Simulation summary

According to DFT (PBEsol), Mn incorporated on the Si sublattice (Mn_Si) in titanium disilicide (Fddd) (with a the shortest axis and c the longest) (remark: not checked against measurements) has an E_f − E_f,min for Mn sites, Ti-rich limit bounded by zero native defect formation energy of 0.00 eV, an E_f − E_f,min for Mn sites, Si-rich limit bounded by zero native defect formation energy of 4.99 eV and a ΔE_f relative to the most stable Mn site (midpoint chemical potentials) of 2.34 eV.
According to RPBE, Mn incorporated on the Cu sublattice (Mn_Cu) in copper dialuminide (I4/mcm) (remark: not checked against measurements; it's magnetic in only some functionals) has an E_f − E_f,min for Mn sites, Cu-rich limit bounded by zero native defect formation energy of 0.33 eV, an E_f − E_f,min for Mn sites, Al-rich limit bounded by zero native defect formation energy of 0.00 eV and a ΔE_f relative to the most stable Mn site (midpoint chemical potentials) of 0.00 eV.
According to RPBE, Mn incorporated on the Si sublattice (Mn_Si) in moly disilicide (I4/mmm) (remark: not checked against measurements) has an E_f − E_f,min for Mn sites, Mo-rich limit bounded by zero native defect formation energy of 0.00 eV, an E_f − E_f,min for Mn sites, Si-rich limit bounded by zero native defect formation energy of 5.22 eV and a ΔE_f relative to the most stable Mn site (midpoint chemical potentials) of 1.21 eV.
At the RPBE level, Mn incorporated on the Co sublattice (Mn_Co) in cobalt disilicide (Fm-3m) (remark: not checked against measurements) shows an E_f − E_f,min for Mn sites, Co-rich limit bounded by zero native defect formation energy of 1.24 eV, an E_f − E_f,min for Mn sites, Si-rich limit bounded by zero native defect formation energy of 0.33 eV and a ΔE_f relative to the most stable Mn site (midpoint chemical potentials) of 0.79 eV.